First-principles data

| crystal | case | functional | remark | thermochemical threshold at 0 K [eV] |
|---|---|---|---|---|
| electron-impact dissociative attachment of ZrO(OH) gas forming Zr(OH) and O⁻ | - | PBE0-D3(BJ)//ωB97X-D3(BJ) | not checked against measurements | 6.36 |
| gas-phase dissociative ionization e⁻ + InMe2(SMe) → InMe(SMe)⁺ + CH3 + 2 e⁻ | - | PBE0-D3(BJ)//ωB97X-D3(BJ) | not checked against measurements | 8.88 |
| gas-phase dissociative ionization e⁻ + CoCl2(NHMe2) → CoCl2 + HNMe2⁺ + 2 e⁻ | - | ωB97M-V//ωB97X-D3(BJ) | not checked against measurements | 9.48 |
| the gas-phase dissociative electron attachment e⁻ + SiH(OEt)2 → Si(OEt)2⁻ + H | - | ωB97M-V//ωB97X-D3(BJ) | not checked against measurements | 1.87 |
| reaction La(NH2)3(g) + e⁻ → La(NH2)2(g) + NH2⁺(g) + 2e⁻ | - | r2SCAN-D4//ωB97X-D3(BJ) | not checked against measurements | 14.92 |
| gas-phase dissociative ionization e⁻ + GeMe3(SMe) → GeMe3 + SMe⁺ + 2 e⁻ | - | B2GP-PLYP-D3(BJ)//ωB97X-D3(BJ) | not checked against measurements | 12.53 |
| gas-phase ion-pair formation e⁻ + CH2=C=O → CH2C⁺ + O⁻ + e⁻ | parent molecule: ketene | B2GP-PLYP-D3(BJ)//ωB97X-D3(BJ) | not checked against measurements | 17.21 |
| the gas-phase dissociative ionization e⁻ + AuCl(PMe3) → Au(PMe3) + Cl⁺ + 2 e⁻ | - | B2GP-PLYP-D3(BJ)//ωB97X-D3(BJ) | not checked against measurements | 17.54 |
| dissociative attachment of a free electron to InF2Br (gas phase, products InF2⁻ and Br) | - | CCSD(T)//ωB97X-D3(BJ) | not checked against measurements | -0.07 |
| dissociative attachment of a free electron to VBr2 (gas phase, products VBr⁻ and Br) | - | CCSD(T)//ωB97X-D3(BJ) | not checked against measurements; a ground state's spin is unsure | 2.96 |
| gas-phase electron-impact dissociative ionization Ge(OH) + e⁻ → OH⁺ + Ge + 2e⁻ | - | r2SCAN-D4//ωB97X-D3(BJ) | not checked against measurements; an atom's spin-orbit lowering may be too small | 17.22 |
| the gas-phase dissociative ionization e⁻ + BHEt → BH + C2H5⁺ + 2 e⁻ | - | PBE0-D3(BJ)//ωB97X-D3(BJ) | not checked against measurements | 11.87 |
| the gas-phase dissociative electron attachment e⁻ + C5F12 → CF3CF2CFCF2CF3 + F⁻ | parent molecule: perfluoropentane | B2GP-PLYP-D3(BJ)//ωB97X-D3(BJ) | not checked against measurements | 1.36 |
| gas-phase dissociative electron attachment e⁻ + SnH3(tBu) → SnH2(tBu)⁻ + H | - | ωB97M-V//ωB97X-D3(BJ) | not checked against measurements | 1.36 |
| gas-phase dissociative ionization e⁻ + TaCl2(NMe2) → TaCl(NMe2)⁺ + Cl + 2 e⁻ | - | ωB97M-V//ωB97X-D3(BJ) | not checked against measurements; a ground state's spin is unsure; spin-contaminated | 11.56 |
| the gas-phase dissociative ionization e⁻ + Si(allyl)H3 → Si(allyl)H2⁺ + H + 2 e⁻ | - | B2GP-PLYP-D3(BJ)//ωB97X-D3(BJ) | not checked against measurements | 10.32 |
| the gas-phase ion-pair formation e⁻ + InMeI2 → InMeI⁺ + I⁻ + e⁻ | - | ωB97M-V//ωB97X-D3(BJ) | not checked against measurements | 6.51 |
| the gas-phase dissociative electron attachment e⁻ + Rh(SiH3) → Rh⁻ + SiH3 | - | PBE0-D3(BJ)//ωB97X-D3(BJ) | not checked against measurements; an atom's spin-orbit lowering may be too small | 1.88 |
| gas-phase dissociative electron attachment e⁻ + MoOCl(NMe2) → MoCl(NMe2) + O⁻ | - | B2GP-PLYP-D3(BJ)//ωB97X-D3(BJ) | not checked against measurements; a ground state's spin is unsure | 5.37 |
| gas-phase dissociative electron attachment e⁻ + YHEt2 → YHEt⁻ + C2H5 | - | r2SCAN-D4//ωB97X-D3(BJ) | not checked against measurements | 1.94 |
| AsH2⁺ formation from gas-phase AsH2Cl (e⁻ + AsH2Cl → AsH2⁺ + Cl + 2e⁻) | - | r2SCAN-D4//ωB97X-D3(BJ) | not checked against measurements | 12.78 |
| gas-phase dissociative ionization e⁻ + HfI(NMe2) → Hf(NMe2)⁺ + I + 2 e⁻ | - | r2SCAN-D4//ωB97X-D3(BJ) | not checked against measurements | 9.67 |
| CH3⁺ formation from gas-phase CH3F (e⁻ + CH3F → CH3⁺ + F + 2e⁻) | - | r2SCAN-D4//ωB97X-D3(BJ) | - | 14.67 |
| dissociative attachment of a free electron to AlHCl (gas phase, products AlH⁻ and Cl) | - | PBE0-D3(BJ)//ωB97X-D3(BJ) | not checked against measurements | 3.44 |
| dissociative attachment of a free electron to SiHClBrI (gas phase, products SiClBrI⁻ and H) | - | ωB97M-V//ωB97X-D3(BJ) | not checked against measurements | 0.51 |
| gas-phase dissociative electron attachment e⁻ + TeHEt → TeH⁻ + C2H5 | - | CCSD(T)//ωB97X-D3(BJ) | not checked against measurements | 0.12 |
| gas-phase ion-pair formation e⁻ + SiCl2(SMe) → SiCl(SMe)⁺ + Cl⁻ + e⁻ | - | B2GP-PLYP-D3(BJ)//ωB97X-D3(BJ) | not checked against measurements | 7.98 |
| the gas-phase dissociative electron attachment e⁻ + MnBr(CO)4 → MnBr(CO)3⁻ + CO | - | r2SCAN-D4//ωB97X-D3(BJ) | not checked against measurements; the double hybrid and the other functionals disagree | -1.12 |
| the gas-phase ion-pair formation e⁻ + Mo(CO)5(N2) → Mo(CO)4(N2)⁻ + CO⁺ + e⁻ | - | B2GP-PLYP-D3(BJ)//ωB97X-D3(BJ) | not checked against measurements | 13.95 |
| gas-phase ion-pair formation e⁻ + MgCl(OiPr) → Mg(OiPr)⁺ (rearranged) + Cl⁻ + e⁻ | - | CCSD(T)//ωB97X-D3(BJ) | not checked against measurements | 8.38 |
| gas-phase dissociative ionization e⁻ + BH2(NMe3) → BH2 + NMe3⁺ + 2 e⁻ | - | B2GP-PLYP-D3(BJ)//ωB97X-D3(BJ) | not checked against measurements | 9.32 |
| the gas-phase ion-pair formation e⁻ + Ru(allyl) → Ru⁺ + allyl⁻ + e⁻ | - | B2GP-PLYP-D3(BJ)//ωB97X-D3(BJ) | not checked against measurements; an atom's spin-orbit lowering may be too small | 9.56 |